Simulation summary

formula; symmetry; case; functional; remark; result
hexagonal MgTa₃N₄; No. 194; -; DFT-r2SCAN; -; "ρ_calc 12.31 g cm⁻³; energy relative to the most stable decomposition products 77 meV per atom; cohesive energy 6.91 eV atom⁻¹; D(EF) 0.39 per eV per atom"
orthorhombic Sn₃TaO₈; No. 71; -; DFT-r2SCAN; -; "largest atom-resolved magnetic moment 0.28 Bohr magnetons; magnetization 0.00 T; absolute value of the spin polarization at EF 0.00 %; energy of the lowest non-ferromagnetic order relative to the ferromagnetic state -14 meV per magnetic atom"
orthorhombic Cs₄Sn₂Br₃Cl₉; No. 35; -; DFT-r2SCAN; -; bulk modulus B0 11 GPa
Ti4N3; Cmmm; (010) surface; DFT-r2SCAN; -; surface energy per unit area 1.86 J/m^2
rhombohedral Hg₄ZnBr₁₀; No. 166; -; r²SCAN+rVV10; -; average volume per atom 28.5 Å³/atom
orthorhombic CaIrGa₄; No. 51; -; DFT-r2SCAN; -; E_f -0.55 eV atom⁻¹
rhombohedral FeIrO₂; No. 166; -; r²SCAN+U, with independent particles; -; "k (film, λ = 365 nm) 1.91; 365 nm refractive index (RI) of the film 1.66"
HfZr2N4; Fd-3m; -; r²SCAN, Reuss's bound at 300 K; -; r2SCAN Reuss-averaged bulk modulus at 300 K 214.9 GPa
Mg12HfV4O18; P2/m; -; r²SCAN+U; -; E_f -2.88 eV atom⁻¹
orthorhombic RbPrZnS₃; No. 62; -; r²SCAN+rVV10; 4f moments left out; magnetic moment per atom 0.00 μ_B/atom
tetragonal YGaN₂; No. 122; -; r²SCAN with the gap of HSE06, with independent particles; -; largest principal refractive index at 532 nm 2.67
MgRuAlB6; Pbam; -; r²SCAN+rVV10; -; average volume per atom 9.0 Å³/atom
tetragonal Mg₂Ti₃Rh₂AuIn₃; No. 119; -; DFT-r2SCAN; -; E_f -0.41 eV atom⁻¹
orthorhombic TiV₂O₆; No. 38; -; r²SCAN+U; -; E_f -2.73 eV atom⁻¹
monoclinic ScGaO₃; No. 12; temperature: 300, grain: 20; DFT-r2SCAN; -; lattice contribution to the c-axis thermal conductivity at 300 K from Boltzmann transport theory at the r2SCAN level 18.36 W m-1 K-1
tetragonal Na₅Ca₄(AsO₄)₄F; No. 82; -; DFT-r2SCAN; -; E_f -2.32 eV atom⁻¹